Calculated properties

Task: estimate the DFT (PBE) result for the (010) surface plane of orthorhombic ordered Si0.75Ge0.25 (space group Imm2, #44) (12.9-Å-thick slab passivated with hydrogen).
Answer: E_vac − E_VBM 4.5 eV

Q: What does HSE06@PBE give for the (11-20) surface plane of rhombohedral ZnHfSb2 (space group R3m, #160) (4.5 Å thick)?
A: The E_vac − E_VBM is 5.3 eV.

Q: What does DFT (PBEsol) give for the (11-20) surface of MgCdZnO3 (space group P3m1) (6.6 Å film)?
A: The E_vac − E_VBM is 5.7 eV.

Task: estimate the DFT (PBEsol) result for a 2D sheet of monoclinic ordered WS1.5Se0.5 (space group Cm, #8) (2-layer stack) (remark: doubtful).
Answer: E_vac − E_VBM 5.0 eV

Task: estimate the DFT (PBEsol) result for the (110) surface plane of zinc blende Sn0.5Ge0.5 (11.0-Å-thick slab passivated with hydrogen).
Answer: E_vac − E_VBM 4.5 eV

Q: What does DFT (PBEsol) give for the (010) surface plane of monoclinic LiBO2 (8.7 Å thick)?
A: The E_vac − E_VBM is 6.4 eV.

Task: estimate the PBE+D3(BJ) result for a sheet of InS (space group R3m) (1 layer).
Answer: E_vac − E_VBM 6.4 eV

Task: estimate the DFT (PBEsol) result for the (010) surface plane of orthorhombic Mg3NiC4 (space group Immm, #71) (8.6 Å thick).
Answer: E_vac − E_VBM 3.9 eV

Task: estimate the DFT (PBE) result for a neutral tin monovacancy (VSn) in a sheet of Sn2ZrPtS4Se4 (36-atom simulation cell).
Answer: E_vac − E_VBM 5.9 eV

Q: What does DFT (PBE) give for the (11-20) surface of ZnHgTe2 (space group R3m) (11.3 Å film)?
A: The E_vac − E_VBM is 5.1 eV.

Q: What does DFT-LDA give for a 2D sheet of orthorhombic BiIr2NbS8 (space group Pmn21, #31) (2-layer stack) (remark: doubtful)?
A: The E_vac − E_VBM is 5.8 eV.

Task: estimate the r2SCAN+rVV10 result for a 2D sheet of rhombohedral SnZnTe2 (space group R3m, #160) (2-layer stack) (remark: doubtful).
Answer: E_vac − E_VBM 5.9 eV